Computed values

Calculations on BaPb3F8 (space group Pm-3m) with HSE06 yield a calculated band gap of 5.90 eV.
Calculations on zincblende cadmium sulfide (space group F-43m, no. 216) with GW (G₀W₀@HSE06) yield a calculated band gap of 2.50 eV. Experiment gives it a band gap of 2.42 eV (sphalerite, 298 K).
With HSE06, we obtain for GaNiTi (space group P-62m, no. 189) ((10-10) biaxial strain, ε = +1%) a calculated band gap of 0.00 eV.
With optB88-vdW, we obtain for beta-gallium(III) selenide (space group Cc, no. 9) ((001) biaxial strain, ε = +1.6%) a calculated band gap of 0.87 eV. In the lab, unstrained Ga2Se3 (β, Cc) shows a band gap of 2.04 eV (77 K, indirect, electroabsorption).
Calculations on Sb4O7 (space group P-1, no. 2) with HSE06 yield a calculated band gap of 3.85 eV.
Calculations on ordered Mg0.5Hg0.5S0.75Se0.25 (space group R3m, no. 160) ((11-20) biaxial strain, ε = -3%) with r²SCAN yield a calculated band gap of 0.56 eV.
With r²SCAN, we obtain for ordered Na0.75Li0.25CuS (space group C2/m, no. 12) a calculated band gap of 0.86 eV.
With HSE06, we obtain for La6Sb3Se2S (space group C2/m, no. 12) (under uniaxial strain of +3% in the [010] direction) a calculated band gap of 0.00 eV.
With r2SCAN+rVV10, we obtain for TaNb2S2Se4 (space group P3m1) (on the lattice of TaPt2S2Se4) a calculated band gap of 0.00 eV.
Calculations on scheelite zirconium germanate ((100) biaxial strain, ε = +0.8%) with r²SCAN yield a calculated band gap of 4.51 eV.
With HSE06, we obtain for AlMo (space group Cmmm, no. 65) (in the NbAl lattice) a calculated band gap of 0.00 eV.
Calculations on Ga3Cu2La (space group P6/mmm, no. 191) ((10-10) biaxial strain, ε = +1.6%) with optB88-vdW yield a calculated band gap of 0.00 eV.
With HSE06, we obtain for SnPbCdS3 (space group Pmn21, no. 31) a calculated band gap of 1.32 eV.
With HSEsol, we obtain for CrRbF6 (space group R-3, no. 148) ((0001) biaxial strain, ε = -1.2%) a calculated band gap of 2.81 eV.
Calculations on ordered In0.2Al0.8Sb0.2As0.8 (space group R3m, no. 160) ((11-20) biaxial strain, ε = -1%) with TASK yield a calculated band gap of 1.64 eV.
Calculations on ordered Cd0.75Zn0.25S0.5Se0.5 (space group P3m1, no. 156) with DD-RSH-CAM yield a calculated band gap of 2.29 eV.
With HSEsol, we obtain for MoWNbC3 (space group Cm, no. 8) a calculated band gap of 0.00 eV.
With TM, we obtain for SnIn4 (space group C2/m, no. 12) ((001) biaxial strain, ε = +1.5%) a calculated band gap of 0.00 eV.
With HISS, we obtain for D03 GaFe3 a calculated band gap of 0.00 eV.
With HSE06, we obtain for Zr2SbS (space group R3m, no. 160) (in the Ti2SbS lattice) a calculated band gap of 0.00 eV.
With r2SCAN+D3(BJ)-ATM, we obtain for ordered Na1.5Li0.5SrO2 (space group Cm, no. 8) ((100) biaxial strain, ε = -1%) a calculated band gap of 3.52 eV.
Calculations on PdV5 (space group Cmmm, no. 65) (uniaxial ε_[001] = -2.25%, ε⊥ = 0) with PBEsol yield a calculated band gap of 0.00 eV.
Calculations on Zr2HfC3 (space group P3m1, no. 156) ((0001) biaxial strain, ε = +1.6%) with PBEsol yield a calculated band gap of 0.36 eV.
With HISS+SOC, we obtain for AlZr2Ti (space group I4/mmm, no. 139) (in the ScZr2Al lattice) a calculated band gap of 0.00 eV.
With HSE06, we obtain for RhZnScO4 (space group Imma, no. 74) (+1.5% (100) biaxial strain, out-of-plane dimension fixed) a calculated band gap of 2.57 eV.
Calculations on CsC2O2 (space group C2/m) with DD-RSH-CAM yield a calculated band gap of 6.23 eV.
With HSE06, we obtain for BSiPN4 (space group R3) (+4.5% biaxial strain in the (10-10) plane, other dimensions held) a calculated band gap of 5.21 eV.
With HSE06, we obtain for ordered PbSe0.8Te0.2 (space group C2/m, no. 12) (under uniaxial strain of +0.75% in the [001] direction) a calculated band gap of 0.81 eV.
Calculations on SnAl3Sr2 (space group R-3m, no. 166) with r²SCAN yield a calculated band gap of 0.00 eV.
Calculations on YTlSnI6 (space group P312) with PBE0 yield a calculated band gap of 4.10 eV.
With HSE06, we obtain for sodium sulfate (Na2SO4) (space group I-42m, no. 121) a calculated band gap of 6.69 eV.
Calculations on PNS (space group I212121) with LDA yield a calculated band gap of 2.26 eV.